formula, symmetry, theory, elastic stiffness constant C46 [GPa]
Ca5LaTe6, C2/m, r2SCAN+rVV10, 13.0